DFT results

Task: estimate the HSE06 (partly with r²SCAN force constants) + T-matrix and Boltzmann transport result for interstitial Fe in C [Fd-3m] (charge +2, no free-carrier scattering, 1e20 defects/cm³) (remark: the same calculation in r2SCAN missed its lab check on dopants that give free carriers; from a small supercell, whose images affect the defect strongly).
Answer: mean phonon-defect scattering rate (4 THz) 120 ns⁻¹, mean phonon-defect scattering rate (6 THz) 170 ns⁻¹, mean phonon-defect scattering rate (8 THz) 140 ns⁻¹, mean phonon-defect scattering rate (12 THz) 370 ns⁻¹, mean phonon-defect scattering rate (16 THz) 190 ns⁻¹ and mean phonon-defect scattering rate (24 THz) 190 ns⁻¹

Q: What does HSE06 (partly with r²SCAN force constants) + T-matrix and Boltzmann transport give for gold replacing zinc in B4 ZnO (charge state +1, off-center Au, free-carrier scattering neglected, defect concentration 1×10²⁰ cm⁻³) (remark: the same calculation in r2SCAN missed its lab check on dopants that give free carriers; the defect's scattering is probably a little low)?
A: The mean phonon-defect scattering rate (1.5 THz) is 20 ns⁻¹, the mean phonon-defect scattering rate (2 THz) is 130 ns⁻¹, the mean phonon-defect scattering rate (3 THz) is 54 ns⁻¹ and the mean phonon-defect scattering rate (4 THz) is 57 ns⁻¹.

Q: What does PBEsol (partly with r²SCAN force constants) + T-matrix and Boltzmann transport give for an iron interstitial in alpha-GaN (charge state +2, 4 unpaired electrons, free-carrier scattering neglected, defect concentration 1 × 10²⁰ cm⁻³) (remark: the same calculation in r2SCAN missed its lab check on dopants that give free carriers; the defect's scattering is probably a little low; leaves out scattering by the defect's spin or reorientation)?
A: The mean phonon-defect scattering rate (1 THz) is 0.17 ns⁻¹, the mean phonon-defect scattering rate (1.5 THz) is 1.1 ns⁻¹, the mean phonon-defect scattering rate (2 THz) is 4.7 ns⁻¹, the mean phonon-defect scattering rate (3 THz) is 95 ns⁻¹, the mean phonon-defect scattering rate (4 THz) is 150 ns⁻¹ and the mean phonon-defect scattering rate (6 THz) is 110 ns⁻¹.

Q: What does PBEsol (partly with r²SCAN force constants) + T-matrix and Boltzmann transport give for Mg on Zn's site in ZnTe [F-43m] (neutral, 1e20 defects/cm³) (remark: the same calculation in r2SCAN missed its lab check; the change in the bonds probably reaches beyond the atoms calculated)?
A: The mean phonon-defect scattering rate (0.5 THz) is 0.049 ns⁻¹, the mean phonon-defect scattering rate (1 THz) is 1.7 ns⁻¹, the mean phonon-defect scattering rate (1.5 THz) is 17 ns⁻¹ and the mean phonon-defect scattering rate (2 THz) is 7.8 ns⁻¹.

Q: What does PBEsol (partly with r²SCAN force constants) + T-matrix and Boltzmann transport give for tungsten replacing germanium in rutile GeO₂ (1×10²⁰ cm⁻³ of defects in the +2 charge state, neglecting phonon-carrier scattering) (remark: the same calculation in r2SCAN missed its lab check on dopants that give free carriers; the defect's scattering is probably a little low; rough, as a distortion around the defect is nearly unstable)?
A: The mean phonon-defect scattering rate (1.5 THz) is 2.2 ns⁻¹, the mean phonon-defect scattering rate (2 THz) is 4.7 ns⁻¹, the mean phonon-defect scattering rate (3 THz) is 45 ns⁻¹, the mean phonon-defect scattering rate (4 THz) is 130 ns⁻¹, the mean phonon-defect scattering rate (6 THz) is 79 ns⁻¹ and the mean phonon-defect scattering rate (8 THz) is 87 ns⁻¹.

Task: estimate the r²SCAN + T-matrix and Boltzmann transport result for hafnium replacing gallium in zinc-blende GaAs [F4̄3m] (neutral charge state, 1 unpaired electron, defect concentration 1 × 10²⁰ cm⁻³) (remark: this method missed its lab check; leaves out scattering by the defect's spin or reorientation; the force constants are rough; sensitive to a small gap between the defect's levels).
Answer: mean phonon-defect scattering rate (0.5 THz) 0.15 ns⁻¹, mean phonon-defect scattering rate (1 THz) 3.1 ns⁻¹, mean phonon-defect scattering rate (1.5 THz) 90 ns⁻¹, mean phonon-defect scattering rate (2 THz) 84 ns⁻¹, mean phonon-defect scattering rate (3 THz) 55 ns⁻¹ and mean phonon-defect scattering rate (4 THz) 9.0 ns⁻¹

Task: estimate the HSE06 (partly with r²SCAN force constants) + T-matrix and Boltzmann transport result for Y on In's site in ZnInGaO4 [R3m] (ordered model, neutral, 1e20 defects/cm³) (remark: the same calculation in r2SCAN missed its lab check; the real, disordered material conducts heat much less well).
Answer: mean phonon-defect scattering rate (1.5 THz) 0.19 ns⁻¹

Q: What does r²SCAN + T-matrix and Boltzmann transport give for a nickel interstitial in alpha-Ga₂O₃ (charge state +2, 2 unpaired electrons, free-carrier scattering neglected, defect concentration 1 × 10²⁰ cm⁻³) (remark: this method missed its lab check on dopants that give free carriers; the defect's scattering is probably a little low; leaves out scattering by the defect's spin or reorientation)?
A: The mean phonon-defect scattering rate (1.5 THz) is 4.0 ns⁻¹, the mean phonon-defect scattering rate (2 THz) is 14 ns⁻¹, the mean phonon-defect scattering rate (3 THz) is 110 ns⁻¹, the mean phonon-defect scattering rate (4 THz) is 150 ns⁻¹, the mean phonon-defect scattering rate (6 THz) is 130 ns⁻¹ and the mean phonon-defect scattering rate (8 THz) is 170 ns⁻¹.

Task: estimate the PBEsol (partly with r²SCAN force constants) + T-matrix and Boltzmann transport result for As on O's site in rutile SnO2 [P42/mnm] (charge +3, As relaxed off the site, like an interstitial beside a vacancy, no free-carrier scattering, 1e20 defects/cm³) (remark: the same calculation in r2SCAN missed its lab check on dopants that give free carriers; the defect's scattering is probably a little low).
Answer: mean phonon-defect scattering rate (1.5 THz) 180 ns⁻¹, mean phonon-defect scattering rate (2 THz) 120 ns⁻¹, mean phonon-defect scattering rate (3 THz) 190 ns⁻¹, mean phonon-defect scattering rate (4 THz) 190 ns⁻¹, mean phonon-defect scattering rate (6 THz) 180 ns⁻¹ and mean phonon-defect scattering rate (8 THz) 200 ns⁻¹

Q: What does r²SCAN + T-matrix and Boltzmann transport give for W on In's site in zinc-blende InP [F-43m] (neutral, 1 unpaired electron, 1e20 defects/cm³) (remark: this method missed its lab check; leaves out scattering by the defect's spin or reorientation; sensitive to a small gap between the defect's levels)?
A: The mean phonon-defect scattering rate (0.5 THz) is 0.047 ns⁻¹, the mean phonon-defect scattering rate (1 THz) is 0.74 ns⁻¹, the mean phonon-defect scattering rate (1.5 THz) is 14 ns⁻¹, the mean phonon-defect scattering rate (2 THz) is 62 ns⁻¹ and the mean phonon-defect scattering rate (3 THz) is 40 ns⁻¹.

Task: estimate the r²SCAN + T-matrix and Boltzmann transport result for chlorine replacing carbon in 3C-SiC (q = +2, 1 unpaired spin, defect density 1e20 cm⁻³, without phonon-carrier scattering) (remark: this method missed its lab check on dopants that give free carriers; the defect's scattering is probably a little low; leaves out scattering by the defect's spin or reorientation).
Answer: mean phonon-defect scattering rate (2 THz) 0.23 ns⁻¹, mean phonon-defect scattering rate (3 THz) 1.6 ns⁻¹, mean phonon-defect scattering rate (4 THz) 8.8 ns⁻¹, mean phonon-defect scattering rate (6 THz) 320 ns⁻¹, mean phonon-defect scattering rate (8 THz) 140 ns⁻¹ and mean phonon-defect scattering rate (12 THz) 97 ns⁻¹